Computed values

Formula & System & Method & Remark & Result \\
\hline
hydroxylated α-Al2O3(0001) slab carrying 15.3 bridging OH groups per square nanometer of surface & surface O atom (bonded to H and 2 Al, and to Zn of the adsorbate; 0.1 Å above the adsorbate-free surface's top heavy atom) beside the adsorbed product of the step O-H* + O-ZnEt* → (O)2Zn* + C2H6 (earlier: ZnEt2 binds at O-H and loses Et as C2H6), areal coverage of 0.73 per square nanometer & r2SCAN+rVV10 & the product may have lower forms & O–H bond length 0.96 Å; O-Al bond length (min) 1.87 Å; largest bond length d(O–Al) 2.07 Å; O(surface)-Zn(adsorbate) bond distance 1.93 Å \\
fluorinated wurtzite ZnO(10-10) with 11.9 F per nm² & O atom (bonded to H and C; donating an H bond to O) of intact adsorbed acetylacetone (enol), areal coverage of 0.75 per square nanometer & r2SCAN+rVV10 & the surface is metastable, as it has a lower form; at best metastable, as a reacted form is lower; a bond of the surface opens & O–H bond length 1.01 Å; O–C bond length 1.32 Å; H···acceptor distance of the hydrogen bond donated to O 1.60 Å; z coordinate relative to the highest non-hydrogen atom of the slab without adsorbate 0.4 Å \\